First-principles data

Compound; Case; Theory; Remark; Result
reduced-density amorphous InGaZnO4 (ρ = 5.53 g cm⁻³); "O atom (neighbours Ga at 1.88 Å (which has 4 O), In at 2.04 Å (4 O), In at 2.07 Å (5 O); 2.35 Å from the defect) at an O vacancy (charge +2; the missing O was bonded to 2 In and 1 Ga; nearest metals In at 2.1 Å, In at 2.5 Å, Ga at 2.6 Å, Ga at 3.2 Å and Zn at 3.6 Å), broadened by 1 eV, energy scale aligned to the experimental peak of ZnO"; LAK with a full core hole on r²SCAN geometries; "not checked against measurements; a learned potential made the glass; includes a lasting rearrangement of the glass"; "absolute height of the 1st of 5 peaks in the oxygen K-edge absorption spectrum 0.94 Mb; absolute height of the 2nd of 5 peaks in the oxygen K-edge absorption spectrum 1.05 Mb; O K-edge absorption cross section at the 3rd of 5 peaks 0.62 Mb; σ_peak (O K-edge, peak 4 of 5) 0.51 Mb; σ_peak (O K-edge, peak 5 of 5) 0.43 Mb"
In-Ga-O in the amorphous phase (In:Ga at. ratio 1:2); O atom (neighbours In at 2.06 Å (which has 5 O), Ga at 2.06 Å (5 O), Ga at 2.07 Å (5 O), In at 2.23 Å (6 O)), defect-free, melt-quenched sample 5, broadened by 1 eV, energy scale aligned to the experimental peak of ZnO; r²SCAN with half a core hole; "not checked against measurements; a learned potential made the glass"; "absolute height of the 1st of 2 peaks in the oxygen K-edge absorption spectrum 1.28 Mb; absolute height of the 2nd of 2 peaks in the oxygen K-edge absorption spectrum 0.87 Mb"
amorphous In-Ga-Zn oxide (In:Ga:Zn = 1:4:1); "O atom (neighbours Ga at 1.84 Å (which has 4 O), Ga at 1.95 Å (5 O), Ga at 2.06 Å (5 O); 3.13 Å from the defect) at an O vacancy (charge 0; the missing O was bonded to 1 In, 1 Ga and 1 Zn; nearest metals Ga at 1.5 Å, In at 1.6 Å, Zn at 2.2 Å, Ga at 3.3 Å and Ga at 3.6 Å), 1 eV broadening, energy scale calibrated to ZnO's measured peak"; LAK with a full core hole on r²SCAN geometries; "not checked against measurements; a learned potential made the glass"; "absolute height of the 1st of 4 peaks in the oxygen K-edge absorption spectrum 1.41 Mb; absolute height of the 2nd of 4 peaks in the oxygen K-edge absorption spectrum 0.62 Mb; O K-edge absorption cross section at the 3rd of 4 peaks 0.68 Mb; σ_peak (O K-edge, peak 4 of 4) 0.45 Mb"